First-principles data

monoclinic Li4SeO5(001) surface (C2/c, No. 15) (3.9 Å thick film) was studied in HSE06 hybrid DFT, where its calculated energy gap equals 4.79 eV.